{"compound": "orthorhombic ordered GaAs0.25Sb0.75", "space_group": "Amm2", "system": "+0.5% uniaxial strain along [010]", "method": "SevenNet-0+D3(BJ) (machine-learned potential)", "E_strain [meV/atom]": 0.087, "uniaxial stress (tension positive) [GPa]": 0.218}
{"compound": "tetragonal Ba2Hf2N3Cl3", "space_group": "P-4m2", "method": "HSE06@PBE", "calculated energy gap [eV]": 1.45}
{"compound": "ZrNb5", "space_group": "P2/m", "system": "-0.75% uniaxial strain along [010]", "method": "PBE", "density of electronic states g(E) within roughly 0.2 eV on either side of the Fermi level [states/eV per atom]": 1.492, "E_strain [meV/atom]": 0.100, "uniaxial stress (tension positive) [GPa]": -0.357}
{"compound": "La2GeBr2", "system": "two-dimensional crystal, +2.4% biaxial strain in its plane", "method": "r2SCAN", "ionisation energy [eV]": 4.91}